Calculated properties

With ωB97M-V/SMD//B3LYP-D4, we obtain for the third intermediate in the aqueous cleavage of the Hf-O bond of Hf(OH)3-OHf(OH)3 (a cluster model of HfO2) by H3PO4 (1 further explicit water, etchant at 1 mol/L, a path on which the metal first binds the new group; at this point: with the bond whole and a new group other than water on the metal) a Hf-O Wiberg bond order (bond to the leaving group) of 0.52, an intrinsic atomic orbital charge on the central Hf of 1.74 e and an intrinsic atomic orbital charge on the leaving O of -0.78 e.